DFT results

Formula, Space group, Functional, ΔHf [eV per atom]
Cs2RbAg3As2, R-3m, PBEsol, -0.3